## rock-salt barium sulphide, O substitutional on S (OS), in the growth environment that most promotes this defect
r2SCAN+rVV10 with HSE06 band edges results
formation energy for EF in the middle of the band gap: 0.89 eV

## Ca4SiN4 (P21/c), C on N's site, site 4e at 0.4 0.53 0.6, in the growth that favours it most
r2SCAN with HSE06 band edges results
remark: further charges may be stable
formation energy in the +3 charge state with the Fermi level at the valence band maximum: 0.33 eV
formation energy in the +2 charge state with the Fermi level at the valence band maximum: 0.45 eV
formation energy in the +1 charge state with the Fermi level at the valence band maximum: 1.21 eV
formation energy in the 0 charge state with the Fermi level at the valence band maximum: 1.78 eV
formation energy in the -1 charge state with the Fermi level at the valence band maximum: 3.48 eV

## AgAuIn2O4 (P-6m2), H interstitial defect (H_i), chemical potentials set by the host's decomposition products
r2SCAN with HSE06 band edges results
formation energy in the +1 charge state with the Fermi level at the valence band maximum: 1.25 eV
formation energy in the 0 charge state with the Fermi level at the valence band maximum: 1.91 eV

## Ba2CaUO6 (P2_1/c), (010) face, O-terminated, with O and Ba2CaUO2 beneath, from the bulk band edges
r2SCAN results
electron affinity (EA): 3.41 eV

## alpha-RuP4 (P21/c), (001) surface, ending in half a plane of P over P
r2SCAN results
unoccupied surface-state depth (Ec − Ess): 0.12 eV
scalar surface stress ½ Tr f (positive if tensile): 3.0 N/m

## Mg2AsN3 (Cmc2_1), N self-interstitial (N_i)
HSE06 results
remark: further charges may be stable
ε(+3/+2) − Ev: 0.23 eV
Ec − ε(+3/+2): 3.87 eV
ε(+2/+1) − Ev: 0.60 eV
Ec − ε(+2/+1): 3.50 eV
ε(+1/0) − Ev: 1.05 eV
Ec − ε(+1/0): 3.05 eV

## MgSi0.5Ge0.5N2 (Pna21), random alloy
r2SCAN results
volume per atom: 11.2 Å³ per atom

## theta-aluminium oxide, vacancy-Ga pair (VAl–GaAl)
HSE06 results
defect magnetic moment μ in the q = +1 state: 4 μB
defect magnetic moment μ in the q = -1 state: 2 μB
defect magnetic moment μ in the q = -2 state: 1 μB